We ran DFT-r2SCAN on BaSrAgGe (space group R3m) and found that its crystal density is 4.283 g/cm³, its average nearest-neighbour interatomic distance is 3.005 Å, its unit-cell parameter a is 4.624 Å, its lattice parameter c is 25.46 Å and its average distance from the Ag site to its 3 nearest neighbors is 2.671 Å.
We ran PET-OMat-S (machine-learned potential) on KAg3ZrSe4 (space group P-43m) and found that its lowest optical phonon frequency at Γ (imaginary shown as negative) is 38.40 1/cm.
When Hg4ZnSSe4 (space group R3m) is calculated with DFT-PBEsol (remark: without LO-TO splitting), the top zone-centre optical mode is 258 1/cm.
When Al3P2As (space group P3m1) ((0001) in-plane biaxial strain of +1.5%) is calculated with DFT-HSE06, the theoretical E_g^dir is 3.080 eV.
We ran MACE-MPA-0 (machine-learned potential) on Al5N2P2As (space group Imm2) (remark: doubtful: it relaxed to a cell whose proportions differ from the given one's by over 8%) and found that its modulus of rigidity (Hill average) is 39.58 GPa, its Young's modulus (Voigt–Reuss–Hill average) is 105.6 GPa, its Poisson's ratio from the Hill-averaged bulk and shear moduli is 0.334, its empirically predicted hardness H_V is 5.977 GPa, its isotropic aggregate V_P is 7.233 km s⁻¹ and its transverse elastic wave velocity in the polycrystal is 3.609 km s⁻¹.
When Pd4AuGaP (space group P4/mmm) is calculated with DFT-r2SCAN, the V/N is 15.2 Å3/atom.
We ran optB88-vdW on MgZn3Te3Se (space group Amm2) and found that its conduction-band effective mass is 0.08 m0.
We ran HSEsol on L12 FePd3 (space group Pm-3m) and found that its V/N is 14.0 Å3/atom.
We ran GFN1-xTB (tight binding) on In3Ga2P5 (space group I-4m2) and found that its K_0 is 72 GPa.
When SnSiC (space group P-3m1) (uniaxial strain ∥ [1-100]: +3%, transverse dimensions constant) is calculated with DFT-HSE06 (remark: without LO-TO splitting), the top zone-centre optical mode is 877 1/cm.
We ran DFT (LDA) on Heusler TiFe2Sn (space group Fm-3m) and found that its DOS near E_F (about ±0.2 eV) is 0.255 states/eV per atom and its Fermi-surface average of v_F is 1.670 10⁵ m/s.
We ran HSE06+D3(BJ) on sudovikovite (PtSe2) (uniaxial strain ∥ [11-20]: +1.5%, transverse dimensions constant) (remark: doubtful: it relaxed to a cell whose proportions differ from the given one's by over 8%; without LO-TO splitting) and found that its top zone-centre optical mode is 239 1/cm.
We ran GFN1-xTB (tight binding) on GeSi7 (space group Cm) and found that its lowest optical phonon frequency at Γ (imaginary shown as negative) is 81.77 1/cm.
When Li2PbGeTeS2Se (space group Cm) is calculated with DFT-PBEsol, the formation energy from the elements is -0.70 eV/atom.
We ran DFT-HSE06 on Na2TlTaSe4 (space group I-42m) and found that its theoretical E_g^dir is 2.570 eV.
We ran DFT-r2SCAN on MgTe (space group F-43m) (+2.4% biaxial strain in the (001) plane) and found that its elastic strain energy is 4.445 meV/atom and its average of the two in-plane principal stresses (tension taken as positive) is 0.857 GPa.
We ran DFT-PBEsol on CoNi3Pd2 (space group P3m1) and found that its transverse elastic wave velocity in the polycrystal is 2.935 km s⁻¹ and its elastic Debye temperature θ_D is 427.4 K.
We ran DFT-PBEsol on HfV2Rh9 (space group P-3m1) (+0.8% biaxial strain in the (0001) plane) and found that its lowest optical phonon frequency at Γ (imaginary shown as negative) is 91.90 1/cm.
When CsScO2 (space group P63/mmc) (at the lattice parameters of CsLuO2) is calculated with MACE-MPA-0 (machine-learned potential), the lowest optical phonon frequency at Γ (imaginary shown as negative) is -84.37 1/cm.
When Y3Ru2Pt (space group P4/mmm) is calculated with PET-OMat-S (machine-learned potential), the V/N is 20.2 Å3/atom.
When Ti2Pt2GeSn (space group R3m) is calculated with rev-vdW-DF2, the theoretical VBM–CBM gap is 0.83 eV.
We ran DFT-r2SCAN on Mg5In (space group P-62m) and found that its formation energy from the elements is -0.05 eV/atom.
When unstrained Au (Fm-3m) is measured, the plasma energy is 9 eV (Drude, interband term separate). We ran DFT-r2SCAN on Au (space group Fm-3m) (+1% uniaxial strain along [110]) and found that its DOS near E_F (about ±0.2 eV) is 0.270 states/eV per atom, its Fermi-surface average of v_F is 14.26 10⁵ m/s, its orientationally averaged unscreened plasma frequency is 9.140 eV, its directionally averaged resistivity–mean free path product is 8.521 10⁻¹⁶ Ω m², its elastic strain energy is 0.350 meV/atom and its σ_uniaxial (tensile > 0) is 0.662 GPa.
When HfZrCr4 (space group F-43m) is calculated with DFT-HSE06, the formation energy from the elements is 0.72 eV/atom.